Within r²SCAN, an additional C atom in a-W<sub>2</sub>C (in one cell, at the highest saddle of the easiest endless path, with nearby atoms W 1.91, W 1.92, W 2.10, W 2.40 Å away) (remark: a learned potential made the glass; no mode is imaginary here, as the unstable one also moves the host) is found to have a lowest of the three C vibrational frequencies with host atoms fixed of 367 cm⁻¹, a median of the three carbon vibration frequencies in the frozen-host approximation of 500 cm⁻¹ and a highest of the three C vibrational frequencies with host atoms fixed of 964 cm⁻¹.